DFT results

PBEsol run on BaCo3Ni2 (P6/mmm), cell parameters taken from BaRh3Ni2 finished: net magnetic moment μ = 0.97 μB per atom
PBEsol run on K6OSe2 (P-3m1) finished: energy at which optical absorption first reaches 10 per micrometre = 2.953 eV, optical reflectance for 589 nm light = 14.72 %, index of refraction n for 589 nm light = 2.237, k at 589 nm = 0.118, index of refraction n for 193 nm light = 1.157, k at 193 nm = 1.282
WC run on F6Li2MoNa (R-3) finished: calculated energy gap = 1.96 eV
GFN1-xTB (tight binding) run on GeSi (P-4m2) finished: compression modulus = 77 GPa
PBE0 run on C3Y4 (I-43d), under an applied pressure of 4.5 GPa finished: calculated minimum direct band gap = 1.570 eV
LDA (VWN) run on Ge2RuTa2 (P4/mbm) finished: electronic density of states near the Fermi level (within about 0.2 eV) = 0.303 states/eV per atom
PET-OMat-S (machine-learned potential) run on MnGe (manganese monogermanide) (Pm-3m), cell parameters taken from MnSi finished: Hill shear modulus = 87.49 GPa, modulus of elasticity (Hill average) = 237.8 GPa, elastic stiffness c11 = 363.4 GPa, elastic stiffness c12 = 240.2 GPa, elastic stiffness c44 = 110.7 GPa, Voigt-Reuss-Hill Poisson ratio ν_VRH = 0.359
WC run on AlLa2MnO6 (P4/mmm) finished: electronic density of states near the Fermi level (within about 0.2 eV) = 0.182 states/eV per atom, degree of spin polarisation around EF = 81.99 %, largest local spin magnetic moment μ_spin = 3.127 Bohr magnetons